DFT results

## monoclinic RuP4, (010)-oriented surface, 7.0 Å film
r2SCAN results
surface formation energy: 1.92 J/m²

## monoclinic Ag2RhF8 (#12)
SevenNet-0 (machine-learned potential) results
formation enthalpy: -1.26 eV per atom

## tetragonal AlIrO4 (#109), neutral N interstitial defect, 48-atom cell, from the pure elements
BEEF-vdW results
remark: doubtful: it includes the strain energy of another functional's geometry
formation enthalpy: 5.38 eV

## CdO (Fm-3m), Pb substituting for Cd, 1 in 16
vdW-DF-C09 results
N(E) within ~0.4 eV of EF: 0.037 states/eV per atom

## tetragonal Co5ZrHf4 (#123)
r2SCAN results
remark: doubtful
total magnetic moment per atom: 0.48 μB/atom

## tetragonal MoAgLiO4 (#82)
TM results
calculated E_gap: 2.73 eV

## MgCd5S4Te2 (P3m1), Sb substituting for Te (next to 4 Cd), 1 in 8
r2SCAN results
lattice constant a: 4.289 Å
cell parameter along the c axis: 21.12 Å
mean dopant–neighbour distance over the 4 closest atoms: 2.748 Å
volumetric strain based on volume per atom: -0.255 %

## hexagonal WS3 (#191)
LAK results
remark: doubtful: it includes the strain energy of another functional's geometry
formation enthalpy: -0.07 eV per atom